First-principles data

## bare W(110), methoxo(methyl)bis(methylcyclopentadienyl)hafnium adsorbed on a full inhibitor layer of bis(dimethylamino)dimethylsilane (bound by SiMe2(NMe2)2 → SiC4H12N* + C2H6N*; 1.3 per nm²), less one molecule per cell,, 1.48 nm² cell
optB88-vdW//r2SCAN+rVV10 results
remark: not checked against measurements
molecular ΔE_ads (negative for binding): -1.45 eV

## non-crystalline SiO2 with 4.1 surface OH groups per square nanometer, RuO4 adsorbed on a full inhibitor layer of butylphosphonic acid (bound by BuPO3H2 + OH* → PC4H10O3* + H2O; 3.4 per nm²), less one molecule per cell,, 1.45 nm² of surface per supercell
optB88-vdW//r2SCAN+rVV10 results
remark: not checked against measurements; one patch of a glass that a learned potential made; the slab has a lower form
molecular ΔE_ads (negative for binding): -0.78 eV

## a-Si3N4 with 4.3 NH2/nm² and 4.3 NH/nm², WCl5 adsorbed on a full inhibitor layer of acetic acid (bound by AcOH + NH2* → C2H3O2* + NH3; 4.3 per nm²), less one molecule per cell,, 1.16 nm² of surface per supercell
optB88-vdW//r2SCAN+rVV10 results
remark: not checked against measurements; one patch of a glass that a learned potential made; the slab has a lower form
molecular ΔE_ads (negative for binding): -1.33 eV

## clean TiN(100) surface, MoCl5 adsorbed on a full inhibitor layer of pyrrole (bound by pyrrole → C4H4N* + ½ H2; 3.9 per nm²), 1.78 nm² of surface per supercell
optB88-vdW//r2SCAN+rVV10 results
remark: not checked against measurements
molecular ΔE_ads (negative for binding): -1.97 eV

## non-crystalline Al2O3 with 7.2 surface OH groups per square nanometer, MoO2Cl2 adsorbed on a full inhibitor layer of benzenethiol (bound by PhSH + OH* → C6H5S* + H2O; 2.7 per nm²), less one molecule per cell,, 1.11 nm² of surface per supercell
ωB97M-V//r2SCAN+rVV10 results
remark: not checked against measurements; one patch of a glass that a learned potential made; the slab has a lower form
molecular ΔE_ads (negative for binding): -1.27 eV

## clean ruthenium (0001) surface, RuO4 adsorbed on a full inhibitor layer of 1,2,4-triazole (bound by triazole → C2H3N3*; 3.8 per nm²), less one molecule per cell,, 1.57 nm² of surface per supercell
r2SCAN+rVV10 results
remark: not checked against measurements
molecular ΔE_ads (negative for binding): -4.02 eV

## non-crystalline HfO2 with 6.7 surface OH groups per square nanometer, bis(cyclopentadienyl)dimethylhafnium adsorbed on a full inhibitor layer of aniline (bound by aniline + OH* → C6H6N* + H2O; 4.2 per nm²), 1.19 nm² of surface per supercell
ωB97M-V//r2SCAN+rVV10 results
remark: not checked against measurements; one patch of a glass that a learned potential made
molecular ΔE_ads (negative for binding): -0.80 eV